We ran HSE06-D3(BJ)//r²SCAN+rVV10 on the reaction N-H* + Mo(NMe2)4 → N-Mo(NMe2)3* + HNMe2 (Mo(NMe2)4 = tetrakis(dimethylamido)molybdenum) on a-Si$_3$N$_4$ surface bearing 4.3 NH$_2$ groups and 4.3 NH groups per nm² (1.16 nm² cell) (remark: r2SCAN+rVV10 missed its lab check on barriers; its edge-sharing tetrahedra may be unusually reactive; one patch of a glass that a learned potential made; the adsorbed and transition states count from slightly different forms of the surface; the slab has a lower form) and found that its activation barrier from the adsorbed state is 0.79 eV.
We ran r²SCAN+rVV10 on an inhibitor layer of ethanol (bound by EtOH + OH* → C2H5O* + H2O) on amorphous MoO3 with 4.1 OH per nm² (a model of molybdenum's native oxide) (1.46 nm² cell, 0.7 molecules per nm²) (remark: one patch of a glass that a learned potential made) and found that its van der Waals footprint of the molecules as a fraction of the surface area is 0.12, its diameter of the widest gap between adsorbed molecules is 10.1 Å and its average adsorbate height above the surface (to the top atom of each molecule) is 2.6 Å.
We ran DFT (r2SCAN) on arsenic at an interstitial site in diamond cubic Si (net spin 0 μB at charge +3 and 1 μB at charge +2) (remark: the same atoms are lower as another defect; it has rearranged away from the named sites; one charge is never the lowest (negative U); one vibration describes it poorly; from an extrapolated curve; such values missed their lab check) and found that its Huang–Rhys factor in charge state +3, starting from the geometry of charge state +2 is 35.
When the reaction Mo(PhEt)2 → C16H19Mo* + H* (by C-H scission, on the surface's metal atoms; Mo(PhEt)2 = bis(ethylbenzene)molybdenum) at a full inhibitor layer of butanal (bound by butanal → C4H7O* + ½ H2; 5.6 per nm²), less one molecule per cell, on bare TiN(100) (1.78 nm² cell, gas at 10 Pa) is calculated with transition-state theory on rev-vdW-DF2//r²SCAN+rVV10 (remark: not checked against measurements; from a constrained structure, not a true saddle; the final products' energy is unknown; with estimated vibrations), the base-10 logarithm of the per-site net rate in s⁻¹ at 150 °C, assuming no competing reactions is -22.8, the base-10 logarithm of the per-site net rate in s⁻¹ at 250 °C, assuming no competing reactions is -18.8 and the base-10 logarithm of the per-site net rate in s⁻¹ at 350 °C, assuming no competing reactions is -16.0.
When carbon on the silicon site neighboring hydrogen at an interstitial site in 4H-CSi (in its lowest form at each charge) is calculated with DFT (r2SCAN) (remark: not checked against measurements), the lowest principal value of the elastic dipole tensor for q = -1, E$_F$ = E$_{VBM}$ (positive = expansive) is -8.8 eV, the median eigenvalue of P$_{ij}$ for q = -1 and E$_F$ = E$_v$ (positive = lattice expansion) is -8.2 eV and the maximum eigenvalue of the elastic dipole tensor P$_{ij}$ for q = -1 and E$_F$ = E$_{VBM}$ (positive = expansive) is 12.5 eV.
We ran r²SCAN+rVV10//rev-vdW-DF2 on the surface reaction CCCC_ads → CCC_ads + C$_{ads}$ over Ir(111) (remark: not checked against measurements) and found that its energy of reaction with all species adsorbed separately is -0.58 eV.
When a free-standing (001) film of 12 cation layers cut from polar orthorhombic (Pca21) HfO2 (polar axis c, 1×2 cell, with 1 × (O²⁻ added on the positive face and O²⁻ taken off on the negative face) per 52 Å² cell) is calculated with r²SCAN+rVV10 (remark: not checked against measurements), the expansion (+) or contraction (−) of the 1–2 cation layer spacing relative to bulk (numbering starts at the face the polarization points toward) is 1.3 %, the expansion (+) or contraction (−) of the 2–3 cation layer spacing relative to bulk (numbering starts at the face the polarization points toward) is -1.3 %, the expansion (+) or contraction (−) of the 3–4 cation layer spacing relative to bulk (numbering starts at the face the polarization points toward) is -1.0 %, the expansion (+) or contraction (−) of the 4–5 cation layer spacing relative to bulk (numbering starts at the face the polarization points toward) is -0.1 %, the expansion (+) or contraction (−) of the 5–6 cation layer spacing relative to bulk (numbering starts at the face the polarization points toward) is -0.1 % and the expansion (+) or contraction (−) of the 6–7 cation layer spacing relative to bulk (numbering starts at the face the polarization points toward) is 0.0 %.
When the conversion of HCl + Nb(O)(OH)₂(ONb(O)(OH)₂) to Nb(O)Cl(OH)₂ + Nb(O)(OH)₃ in water (in pure water, 1 M undissociated molecules, continuum solvation only) is calculated with LC-ωPBE-D3(BJ)/SMD//B3LYP-D4 (remark: checked against only a few measurements), the ΔG$_{rxn}$ at 25 °C is -12.9 kJ/mol.
When electron-impact cracking of SnO(OH) gas to SnO⁺ + OH + 2e⁻ is calculated with r²SCAN-D4//ωB97X-D3(BJ) (remark: not checked against measurements), the thermochemical onset at 0 K is 11.59 eV.
When In-doped stepped Ru(10$\bar{1}$5) (one dopant atom on the Ru site 2.3 Å below the surface) is calculated with rev-vdW-DF2, the vertical position of In above the clean surface's outermost atoms is -2.30 Å, the In displacement from the ideal lattice site is 0.05 Å, the distance between In and the closest Ru atom is 2.68 Å, the Bader charge of the indium atom is 0.57 e and the maximum host-atom displacement Δr$_{max}$ is 0.17 Å.
When zinc incorporated on the yttrium sublattice in Al$_3$N$_4$Y (space group Cm, No. 8) (an ordered alloy, with the pure elements as reservoirs) is calculated with rev-vdW-DF2 with HSE06 band edges (remark: not checked against measurements), the midgap formation energy is 2.15 eV and the defect charge state q (E$_F$ at midgap) is -1 e.
When the Al_Cu-C_i pair in Cu (space group Fm$\bar{3}$m, No. 225) (108-site supercell, 1.98 Å apart, sharing 4 host neighbours, C beside 5 Cu) is calculated with DFT (r2SCAN), the V$_{rel}$(pair) − ΣV_rel(isolated defects) is 0.0 Å^3, the maximum displacement d$_{max}$ of the host atoms is 0.14 Å, the net Bader charge of aluminum is 1.92 e, the shortest Al-Cu interatomic distance is 2.46 Å, the offset Δr(Al) from the lattice site is 0.16 Å and the net Bader charge of carbon is -1.37 e.
We ran DFT (r2SCAN) on a Ge DB (Si3≡Ge•) near the relaxed-Si$_{0.75}$Ge$_{0.25}$(001)/SiO$_2$ interface (0.5 Å into the Si0.75Ge0.25 from interface 2, total charge +1, reaction: Ge-H + H in a bond of the channel → bare Ge + H2) (remark: one path at one site in one model; the reactants have a lower arrangement; only H's modes are counted; the same calculation in HSE06 missed its lab check) and found that its ZPE correction to E$_a$,fwd with ordinary hydrogen (protium) is -0.062 eV, its ZPE(TS) − ZPE(initial state), D isotope is -0.044 eV, its zero-point energy correction to the reverse barrier for hydrogen is 0.005 eV, its zero-point contribution to the barrier of the back reaction with deuterium is 0.004 eV, its zero-point energy of the products minus that of the reactants, with hydrogen is -0.068 eV and its ZPE correction to ΔE$_{rxn}$ with D in place of H is -0.048 eV.
We ran r²SCAN+rVV10 on SrTiO$_3$ perovskite (2 Y_Ti + 1 O vacancy per 8 f.u.) (lowest arrangement found, stress-free, space group P1, pseudocubic axes a ≤ b ≤ c) (remark: not checked against measurements) and found that its lattice parameter a is 3.987 Å, its b is 3.987 Å, its c lattice parameter is 4.056 Å, its volume per formula unit is 64.47 Å^3, its mean metal–anion–metal bridging angle between octahedra is 160.9 deg and its max. cell-angle deviation from 90° is 0.2 deg.
When zinc-blende SiC (3C, F-43m) containing 7.6×10²⁰ P atoms/cm³ in place of 1.56% of the C atoms (periodic array of neutral dopants, at the undoped r2SCAN lattice, no spin-orbit coupling) is calculated with HSE06 on r²SCAN geometries (remark: this method missed its lab check), the m*$_e$,opt of the undoped host in the RBA at matched carrier density is 0.335 m0 and the rigid-band unscreened plasma energy of the pristine host at equal electron density is 1.76 eV.
We ran DFT (r2SCAN) on polar o-ZrO$_2$ with 18.8% of the cations replaced by Er and 4.69% of the O sites left vacant as compensation (stress-free, one quasi-random Zr26Er6O61 cell) (remark: not checked against measurements; the polar phase is strongly distorted; a more distorted form of the stress-free polar phase is lower) and found that its lattice parameter a is 5.255 Å, its lattice parameter b is 5.134 Å and its c-axis lattice constant is 5.171 Å.
When the isolated neutral Be–Au diatomic system (lowest electronic state found, relative to the separate atoms) is calculated with scalar-relativistic r²SCAN (remark: not checked against measurements), the potential energy of interaction with the atoms 1.6 Å apart is -0.651 eV and the potential energy of interaction with the atoms 1.8 Å apart is -2.379 eV.
When interstitial O in wurtzite GaN (space group P63mc) (in its lowest form at each charge) is calculated with hybrid DFT (HSE06) (remark: not checked against measurements), the lowest principal elastic dipole moment at charge 0 (positive sign: defect expands the lattice) is 7.3 eV, the second-largest principal component of the elastic dipole tensor for charge state 0 (positive if the defect expands the lattice) is 12.8 eV and the P$_1$ in the 0 charge state (elastic dipole principal values ordered P$_1$ ≥ P$_2$ ≥ P$_3$, positive for dilatation of the crystal) is 18.9 eV.
When (Al, Nb) co-doped Ruddlesden-Popper Sr$_3$Ti$_2$O$_7$ (1 Al and 1 Nb on Ti sites per 2 formula units) (lowest arrangement found, stress-free, space group Amm2, the ideal Ruddlesden-Popper cell's axes a ≤ b) is calculated with PBEsol on r²SCAN+rVV10 geometries (remark: not checked against measurements), the average Born effective charge of Al along the a axis is 4.02 e, the mean Born charge of aluminum in the b direction is 4.02 e, the mean Z*$_{cc}$(Al) is 3.53 e, the average Born effective charge of Nb along the a axis is 6.26 e, the mean Born charge of niobium in the b direction is 6.26 e and the mean Z*$_{cc}$(Nb) is 6.90 e.
When an unsupported 0.63-nm-thick nanosheet with (100) faces, made of Mo (space group Im$\bar{3}$m, No. 229) (4 atomic layers, with 10.1 N atoms/nm² adsorbed in an ordered layer on the top face) is calculated with PBEsol on rescaled r²SCAN geometries (remark: this method missed its lab check on elements' work functions), the average work function of the top and bottom surfaces is 3.89 eV.
When Al-terminated θ-CuAl2(110) under a graphene monolayer (cut with its top layer 1.35 Å above the next (Al) layer, termination variant 1, 163 Å² surface cell) is calculated with r²SCAN + Boltzmann transport (remark: this method missed its lab check on pure metals), the surface diffuseness 1 − p (0 = fully specular) is 0.385, the resistivity increase due to surface scattering times film thickness, per surface, for thick films, averaged over the direction of current flow is 5.04 μΩ cm nm, the resistivity increase due to surface scattering times film thickness, per surface, for thick films carrying current along [001] is 4.08 μΩ cm nm and the resistivity increase due to surface scattering times film thickness, per surface, for thick films carrying current along [1$\bar{1}$0] is 6.02 μΩ cm nm.
We ran HSE06-D3(BJ)//r²SCAN+rVV10 on the reaction O-[C4H12NSi]* + Ru(EtCp)(dmpd) → O-Ru(EtCp)* + [C4H12NSi]dmpd (Ru(EtCp)(dmpd) = (2,4-dimethylpentadienyl)(ethylcyclopentadienyl)ruthenium) at a full inhibitor layer of bis(dimethylamino)dimethylsilane (bound by SiMe2(NMe2)2 + H* → SiC4H12N* + C2H7N; 0.7 per nm²) on methylated amorphous SiO2 (a model of SiOCH), with 2.8 Si-CH3 and 1.4 OH per nm² (1.45 nm² cell) (remark: not checked against measurements; a higher saddle may lie on the way; one patch of a glass that a learned potential made; the slab may have a lower form) and found that its saddle-point energy relative to the isolated reactants is 2.66 eV and its activation barrier from the adsorbed state is 3.49 eV.
We ran DFT-PBEsol on an ordered alloy with Ga on 1 of 8 Al sites in AlN (space group P63mc) (wurtzite structure, neutral Al7GaN8 cell of symmetry P3m1, in shear on (10-10) along [-12-10], other stresses relaxed) (remark: not checked against measurements; earlier instabilities weren't tested) and found that its ideal shear strength (first maximum of the true stress) is 17.3 GPa, its critical engineering shear strain at the stress peak is 22.5 % and its relative change in theoretical shear strength compared with the undoped material is 2.8 %.
We ran RPBE on r²SCAN+rVV10 geometries on (0001)-oriented wurtzite GaN between shorted (111)-oriented gold electrodes (8 cation planes thick, fcc Au strained to fit the film, abrupt single-domain model) (remark: the same calculation in HSE06 missed its lab check; in GaN, electron barriers came out too high and hole barriers too low) and found that its n-type Schottky barrier with polarisation pointing away from the interface is 1.54 eV, its electron barrier Φ$_e$ at the interface with positive bound polarization charge is 0.78 eV, its hole SBH at the interface on the tail side of the polarization vector is 0.51 eV and its hole SBH at the interface on the head side of the polarization vector is 1.26 eV.
We ran r²SCAN-D4//ωB97X-D3(BJ) on gaseous InEtCl2 (name: dichloro(ethyl)indium) (remark: not checked against measurements) and found that its vertical ionisation energy (VIE) is 9.76 eV, its adiabatic IP is 9.06 eV, its EA (vertical) is 0.29 eV, its adiabatic electron affinity is 1.72 eV and its vertical detachment energy of the anion is 2.58 eV.
We ran r²SCAN with a full core hole on an O atom (neighbours In at 2.05 Å (which has 5 O), In at 2.09 Å (6 O), In at 2.25 Å (6 O), In at 2.47 Å (6 O)) in a-In-Ga-O (cation ratio In:Ga = 3:1) (defect-free, quenched sample 1, rearranged to a lower form, 1 eV broadening, energy scale calibrated to ZnO's measured peak) (remark: not checked against measurements; a learned potential made the glass) and found that its oxygen K-edge photoabsorption cross section at peak 1 of 3 is 0.87 Mb, its peak absorption cross section at the oxygen K edge (2nd peak out of 3) is 0.79 Mb and its O K-edge NEXAFS cross section at the 3rd of 3 maxima is 0.70 Mb.
When N on O's site in a stack of monoclinic HfO2(010) between TiN(001) electrodes with 7.5 more O per nm² (1.5 Å from the electrode's outer plane at interface 1, at a site bonded to 1 Hf + 1 Ti, 9.4×10¹³ per cm²) is calculated with DFT (r2SCAN) (remark: one site in one model; includes a wider rearrangement of the stack; not checked against measurements), the formation energy with the electron reservoir at the electrode Fermi level and N$_2$ and O$_2$ molecules as the atomic reservoirs is 3.58 eV.
We ran ωB97X-D3(BJ) on gaseous SiH2(SMe2)⁻ (doublet, in loosely held pieces, anion of: (dimethyl sulfide)dihydridosilicon) and found that its charge on the Si atom from Hirshfeld population analysis (HPA) is -0.53 e and its Hirshfeld atomic spin population of silicon is 0.87.
When acetic acid vapor adsorbed on unpassivated Ta(110) (coverage 0.81 per nm², intact) is calculated with r²SCAN+rVV10 (remark: at best metastable, as a reacted form is lower in r2SCAN+rVV10), the net Bader charge of the adsorbate is -1.24 e and the Δφ upon adsorption is -0.89 eV.
When a Ga atom (bonded to 5 O; 3.21 Å from the defect) at interstitial H (charge -1; as a hydroxyl; nearest metals Ga at 2.3 Å, Ga at 2.5 Å, Ga at 2.6 Å, Ga at 2.9 Å and Ga at 3.2 Å) in Ga$_2$O$_3$ with an amorphous structure is calculated with DFT (r2SCAN) (remark: not checked against measurements; a learned potential made the glass; metals trap two of the electrons, and in HSE06 such forms are almost never as stable as charge +1; includes a lasting rearrangement of the glass; without the cell's charged background, about 0.2 eV higher per unit of positive charge; with the core hole its sign may differ), the ΔE$_B$(Ga 1s, initial state) with respect to the pristine-film Ga average is 0.41 eV and the Ga 1s binding energy shift in the initial-state approximation, relative to the same atom without the defect is 0.10 eV.
When polar orthorhombic (Pca21) HfO2 with Al on 6.25% of the cation sites and compensating vacancies on 1.56% of the O sites, with the dopants filling adjacent cation planes in turn, normal to the polar phase's b axis (stress-free, Hf30Al2O63 cell, single domain, axis 1 the long one and 3 along the polarization as counted from fluorite) is calculated with DFT (LDA) (remark: not checked against measurements), the elastic stiffness C$_{44}$ is 85 GPa, the elastic stiffness C$_{55}$ is 80 GPa and the elastic stiffness C$_{66}$ is 121 GPa.
We ran r²SCAN+rVV10 on Pt(100) surface and found that its d-band centre of top-layer Pt with respect to E$_F$ is -2.22 eV.